Crystal  Space group  Functional  Result
NiCoO3  P-1  r2SCAN+U  shortest Co–O distance 1.83 Å; shortest Ni–O distance 1.97 Å
Mn3RhPt12  P4/mmm  r2SCAN  formation energy -0.39 eV per atom